DFT results

[hybrid DFT (HSE06)] zinc blende InP (F-43m, #216), Re_{In}, total magnetic moment 1 μB for q = +1 and 0 μB for q = 0 (remark: such barriers missed their lab check, and real ones can be far lower): classical electron trapping barrier from configuration-coordinate potential energy curves, defect charge +1 before capture = 1.07 eV, nonradiative electron capture barrier in the Marcus approximation, charge state +1 before capture = 1.20 eV, Eb (Marcus), hole capture, q = 0 = 0.54 eV
[RPBE on rescaled r2SCAN geometries] V2AlC (P63/mmc, #194), O_{i}, lowest-energy site, O coordinated by 3 Al and 2 V, relative to gas-phase O2 (remark: not checked against measurements): E_sol (no ZPE) = -2.62 eV, dissolution energy with r2SCAN zero-point correction = -2.58 eV
[DFT (r2SCAN)] cubic CdTe, P_{Te}–H_{i} pair, charge 0, C3v symmetry, local vibrational mode: the 4th highest of 4 (remark: the structure may be metastable in r2SCAN): proportion of the vibrational mode's kinetic energy localised on the phosphorus of the defect = 0.72, squared amplitude of the normalized mass-weighted eigenvector on a Cd atom 2.54 Å from the defect P, largest of 3 such values = 0.07, 2nd highest kinetic energy distribution (KED) fraction among the 3 cadmium atoms 2.54 Å from the defect's phosphorus = 0.07, 3rd highest kinetic energy distribution (KED) fraction among the 3 cadmium atoms 2.54 Å from the defect's phosphorus = 0.07, proportion of the vibrational mode's kinetic energy localised on the hydrogen of the defect = 0.02, angle between ⟨111⟩ and the displacement of the defect P atom = 0 degrees
[r2SCAN on HSE06 geometries] HfO2 (Pca21), Ta on Hf's site, charge 0, spin 1/2, about C1 symmetry, nucleus: O with 3 Hf at 2.03 to 2.14 Å, 3.47 Å from the atom with the most spin (remark: the electron may be partly the host's own; in a test radical the isotropic part was over 25% off the all-electron value): isotropic hyperfine parameter a for ¹⁷O = -7.63 MHz, ¹⁷O anisotropic hfi parameter (A∥ − a)/2 = -1.14 MHz
[r2SCAN+rVV10] hydroxylated α-Al2O3(0001) with 15.3 bridging OH/nm², reaction O-Al(OiPr)2* + H2O → O-Al(OH)(OiPr)* + iPrOH (co-reactant's ligand exchange; following O-H* + Al(OiPr)3 → O-Al(OiPr)2* + iPrOH; the grafted Al is bonded to one O and two OH of the surface), periodic surface cell, 1.37 nm² (remark: this method missed its lab check on barriers): activation energy from the adsorbed state = 0.38 eV, ΔE‡ measured from the infinitely separated reactants = -0.37 eV, energy barrier of the reverse surface reaction, from adsorbed products = 0.05 eV, overall kinetic barrier for reaction and desorption (largest cumulative climb between any state and a later one) = 0.87 eV
[RPBE//rev-vdW-DF2] CHC adsorbed on Rh(100) (remark: the same calculation in rev-vdW-DF2 missed its lab check): ΔE_form (ref. CH4(g) and H2(g)) = 2.51 eV
[r2SCAN+rVV10] clean amorphous InGaZnO4 surface, reaction N2H4 → NHNH2* + H* (dissociative adsorption), slab area 1.16 nm² per cell (remark: one patch of a glass that a learned potential made; charges from the smooth valence density): Bader charge on the reacting In atom in the transition state = 1.84 e, Bader charge on the reacting O atom in the transition state = -1.24 e, Bader charge on the reacting N atom in the transition state = -0.89 e, Bader charge on the reacting H atom in the transition state = 0.59 e
[r2SCAN+rVV10//rev-vdW-DF2] reaction SiH3Cl* → SiH2Cl* + H* on Si-terminated CoSi2(111) precovered with 2.7 Me-amd per nm², 1.49 nm² cell, Me-amd: N,N'-dimethylacetamidinate (remark: the same calculation in rev-vdW-DF2 missed its lab check on clean surfaces' barriers; the layer has a lower arrangement that the search missed; the clean surface's cell may differ in width; DFT didn't follow the whole path; the clean surface's value is doubtful; it binds differently on the clean surface): ΔΔE_TS (covered − clean, each vs. gas phase) = -0.13 eV
[hybrid DFT (HSE06)] monoclinic ZrO2 (P21/c), N on O's site next to Sc on Zr's site, charge +1, spin 1/2, on the O site with 3 Zr at a mean 2.09 Å, about C1 symmetry, nucleus: Zr with 7 O at 2.04 to 2.29 Å, 3.11 Å from the atom with the most spin (remark: the isotropic part lacks core polarization): Zr-91 spin-dipolar hyperfine constant A_dip (A∥ = A_iso + 2A_dip) = -2.84 MHz
[r2SCAN+rVV10//rev-vdW-DF2] dissociation of adsorbed Ir(acac)(CO)2 into Ir(CO)2* and acac* on iridium(111) bearing a CO precoverage of 5.6 nm⁻², 1.61 nm² cell, acac: acetylacetonate (remark: the same calculation in rev-vdW-DF2 missed its lab check on clean surfaces' barriers; DFT didn't follow the whole path): activation energy (Ea) relative to the adsorbed reactant state = 0.95 eV, Ea,app (from the gas-phase reactant) = -1.73 eV
[DFT (r2SCAN)] Sn-substituted BAs (F-43m, B-site dopant fraction 3.12%, dopant concentration 1.1×10²¹ cm⁻³), periodic dopants in charge state q = 0, undoped lattice parameters from r2SCAN, w/o SOC (remark: not checked against measurements): Fermi level relative to the conduction band minimum of the undoped host at the same electron concentration with a jellium background = 0.301 eV
[optB86b-vdW] WS2, 6 layers, stacked AbA BcB CaC BcB CaC AbA, stacking order: bottom → top, anions: uppercase (remark: not checked against measurements; this method probably binds layers somewhat too strongly): interlayer binding energy per interface = 25.14 meV/Å^2